Simulation summary

- rhombohedral AlBiO3, copper-on-aluminum substitution, 1 in every 8 substituted: DFT (r2SCAN) computed widest gap near the Fermi level 2.344 eV, computed gap between filled and empty levels 1.013 eV
- Al5CuCo4(110) slab in P4/mmm, No. 123, 8.0 Å thick: DFT (r2SCAN) density of states within about 0.2 eV of the Fermi level 0.568 states/eV per atom
- Cs2KRhCl6 in Fm-3m, neutral Cs-on-K antisite, 40-atom cell, from the pure elements: hybrid DFT (HSE06) (remark: doubtful: it includes the strain energy of another functional's geometry) formation energy 0.6 eV
- PtTi2Si2 in P4/mbm, No. 127: BLYP (remark: doubtful: it includes the strain energy of another functional's geometry) formation energy -0.7 eV per atom
- Al5Ni4Ta(110) slab in P4/mmm, No. 123, 6.0 Å thick: HSE12s (remark: doubtful) density of states within about 0.2 eV of the Fermi level 0.429 states/eV per atom
- Co9WTa2, (0001)-cut slab, thickness ≈ 12 Å, indexed as {111} in the underlying cubic cell, Ru substituted for the outermost Co: hybrid DFT (HSE06) work function 5.4 eV
- CoIrGe2 in P21: SG4 density of states within about 0.4 eV of the Fermi level 0.531 states/eV per atom
- In4P2AsSb in I-4, No. 82: DFT (LDA) computed gap between filled and empty levels 0.024 eV
- Al2Ta3(100) slab in P4/mbm, No. 127, 13.8 Å thick: MACE-MPA-0 (machine-learned potential) surface energy 2.3 J/m²
- CsK2Br3 in Immm: PBEsol+D3(BJ) mean electron effective mass 0.38 electron masses
- Co2Ti3 in P4/mmm, No. 123, iridium-on-cobalt substitution (13-fold site), 1 in every 16 substituted: DFT (r2SCAN) (remark: doubtful) net spin moment of the cell 12.38 μB
- Pt2Si in P-62m, Ni substituting for Pt (11-fold site), 8.33% Ni: DFT-PBEsol density of states within about 0.4 eV of the Fermi level 0.225 states/eV per atom